Computed values

Calculations on P-gold(I) bromide (-1.6% (001) biaxial strain) with rev-vdW-DF2 yield a ΔE vs. the undeformed cell of 1.887 meV per atom and an average in-plane stress (tensile positive) of -0.735 GPa.